We ran GGA-PBEsol on SrCuP [P63/mmc] and found that its near-Fermi-level density of states (DOS, window half-width ≈ 0.4 eV) is 0.153 states/eV per atom.

When IrNi3Pd2Si3 [Amm2] is calculated with GGA-PBEsol, the near-Fermi-level density of states (DOS, window half-width ≈ 0.4 eV) is 0.400 states/eV per atom and the formation energy referenced to the P-62m phases of PdNiSi and IrNiSi is 0.546 meV/atom.

We ran GGA-PBE on a Si atom occupying an In lattice site (next to 3 P and 1 Sb) in ordered InP0.25As0.25Sb0.5 [R3m] (6.25% Si-doped, under -0.5% (0001) epitaxial strain) and found that its near-Fermi-level density of states (DOS, window half-width ≈ 0.4 eV) is 0.126 states/eV per atom.

We ran r²SCAN on an ultrathin sheet of ordered NbSe0.5Te1.5 and found that its near-Fermi-level density of states (DOS, window half-width ≈ 0.4 eV) is 0.672 states/eV per atom.

We ran GGA-PBE on a Ti atom occupying a Ta lattice site in Mo4ScTa [F-43m] (on 1 of 4 sublattice sites) and found that its near-Fermi-level density of states (DOS, window half-width ≈ 0.4 eV) is 0.636 states/eV per atom.

We ran r²SCAN on neutral antisite Hf on the Nb sublattice in AlCHfNb [P-3m1] (supercell size: 32 atoms) and found that its near-Fermi-level density of states (DOS, window half-width ≈ 0.4 eV) is 0.326 states/eV per atom.

When a Bi atom occupying a Te lattice site in platinum ditelluride (PtTe2) [P-3m1] (on 1 of 18 sublattice sites) is calculated with rev-vdW-DF2, the near-Fermi-level density of states (DOS, window half-width ≈ 0.4 eV) is 0.349 states/eV per atom.

When a neutral Si monovacancy (site 6 of 7) in ordered Ge0.25Si1.75C [P3m1] (supercell size: 36 atoms) is calculated with rev-vdW-DF2, the near-Fermi-level density of states (DOS, window half-width ≈ 0.4 eV) is 0.152 states/eV per atom.

When orthorhombic tungsten diphosphide is calculated with GGA-PBE, the near-Fermi-level density of states (DOS, window half-width ≈ 0.4 eV) is 0.177 states/eV per atom.

When a Ni atom occupying an Ag lattice site in AgNaSc2Se2Te2 [P4/mmm] (on 1 of 4 sublattice sites) is calculated with GGA-PBE, the near-Fermi-level density of states (DOS, window half-width ≈ 0.4 eV) is 0.311 states/eV per atom, the spin polarization near the Fermi level is 1.59 %, the net magnetic moment of the simulation cell (spin only) is 1.501 μB and the largest local spin magnetic moment μ_spin is 0.843 μB.

When LaRu3Si2 [P6/mmm] is calculated with r²SCAN (remark: doubtful: it relaxed to a cell whose proportions differ from the given one's by over 8%), the near-Fermi-level density of states (DOS, window half-width ≈ 0.4 eV) is 0.409 states/eV per atom.

When Sb substituting for Ge in YAl2Ge2 [P-3m1] (1 in 12) is calculated with GGA-PBEsol, the near-Fermi-level density of states (DOS, window half-width ≈ 0.4 eV) is 0.321 states/eV per atom.

When a neutral O monovacancy (next to 2 Ir and 1 W) in Ir2O8TiW [Immm] (supercell size: 24 atoms) is calculated with GGA-PBEsol, the near-Fermi-level density of states (DOS, window half-width ≈ 0.4 eV) is 0.334 states/eV per atom.

We ran GGA-PBEsol on a Nb atom occupying a Zr lattice site in Ni4ZnZr [F-43m] (on 1 of 4 sublattice sites) and found that its near-Fermi-level density of states (DOS, window half-width ≈ 0.4 eV) is 0.731 states/eV per atom.

We ran DFT-LDA on CSiTi2 [Pmm2] ((001) biaxial strain ε∥ = +0.8%, ordered-cell indexing) and found that its near-Fermi-level density of states (DOS, window half-width ≈ 0.4 eV) is 0.648 states/eV per atom.

When a neutral C vacancy (next to 3 Si and 1 W) in WSiC2 [P63mc] (32-atom cell) is calculated with AM05, the near-Fermi-level density of states (DOS, window half-width ≈ 0.4 eV) is 0.418 states/eV per atom.

We ran r²SCAN on As substituting for Ge in Si3C2Ge [P3m1] (1 in 4) and found that its near-Fermi-level density of states (DOS, window half-width ≈ 0.4 eV) is 0.219 states/eV per atom.

We ran r2SCAN+rVV10 on a Pd atom occupying a Ni lattice site in NiSi2Ti [P4/mmm] (on 1 of 8 sublattice sites) and found that its near-Fermi-level density of states (DOS, window half-width ≈ 0.4 eV) is 0.482 states/eV per atom.

When TaNbP2 [Pmm2] is calculated with PW91 (remark: doubtful: the average over energy may be far from the value at the Fermi level itself, and can even change the other way), the near-Fermi-level density of states (DOS, window half-width ≈ 0.4 eV) is 0.256 states/eV per atom.

When W2Mo2Se3Te5 [Pm] is calculated with GGA-PBE, the near-Fermi-level density of states (DOS, window half-width ≈ 0.4 eV) is 0.289 states/eV per atom.

When Sc4Te2VZr2 [Amm2] is calculated with r²SCAN, the near-Fermi-level density of states (DOS, window half-width ≈ 0.4 eV) is 0.745 states/eV per atom and the formation energy referenced to the P-62m phases of Zr6VTe2 and Sc6VTe2 is -31.18 meV/atom.

When AgAl3Co8Ta4 [I4/mmm] is calculated with GGA-PBE, the near-Fermi-level density of states (DOS, window half-width ≈ 0.4 eV) is 0.732 states/eV per atom, the spin polarization near the Fermi level is 19.48 %, the largest local spin magnetic moment μ_spin is 0.652 μB and the formation energy referenced to the P4/mmm phases of TaCo2Ag and TaCo2Al is -4.049 meV/atom.

We ran TPSS on CuFeMn6 [Pm-3] (remark: doubtful) and found that its near-Fermi-level density of states (DOS, window half-width ≈ 0.4 eV) is 1.416 states/eV per atom.

When O4RuTi [P-421m] is calculated with DFT-LDA, the near-Fermi-level density of states (DOS, window half-width ≈ 0.4 eV) is 0.516 states/eV per atom.

We ran GGA-PBEsol on neutral antisite Ge on the Sn sublattice in ordered Sn0.5Ge0.5 [P63mc] (supercell size: 36 atoms) and found that its near-Fermi-level density of states (DOS, window half-width ≈ 0.4 eV) is 0.093 states/eV per atom.

We ran GGA-PBE on a Ta atom occupying a W lattice site in CNTiW [P3m1] (25% Ta substitution) and found that its near-Fermi-level density of states (DOS, window half-width ≈ 0.4 eV) is 0.377 states/eV per atom, its spin polarization near the Fermi level is 20.29 %, its net magnetic moment of the simulation cell (spin only) is 3.084 μB and its largest local spin magnetic moment μ_spin is 0.586 μB.

We ran TPSS on Se substituting for P in Hg2PI [R3m] (14.3% Se) (remark: doubtful) and found that its near-Fermi-level density of states (DOS, window half-width ≈ 0.4 eV) is 0.127 states/eV per atom.

We ran GGA-PBE on a Hf atom occupying a Ta lattice site (next to 8 Ta) in Ta2W [P4/mmm] (on 1 of 16 sublattice sites) and found that its near-Fermi-level density of states (DOS, window half-width ≈ 0.4 eV) is 0.946 states/eV per atom.

When a Zn atom occupying an Al lattice site (site 2 of 5) in Al10NbTi [P312] (on 1 of 30 sublattice sites) is calculated with DFT-LDA, the near-Fermi-level density of states (DOS, window half-width ≈ 0.4 eV) is 0.638 states/eV per atom.

When ordered Ba0.5Sr0.5RuO3 [Amm2] is calculated with r²SCAN, the near-Fermi-level density of states (DOS, window half-width ≈ 0.4 eV) is 0.575 states/eV per atom.

When C2VZr [P4/mmm] (biaxially strained by +1.5% in the (001) plane) is calculated with r²SCAN, the near-Fermi-level density of states (DOS, window half-width ≈ 0.4 eV) is 0.445 states/eV per atom.

We ran GGA-PBEsol on P substituting for Te (next to 1 Hf and 2 Pt) in a sheet of HfPtSe3Te (25% P) and found that its near-Fermi-level density of states (DOS, window half-width ≈ 0.4 eV) is 0.180 states/eV per atom.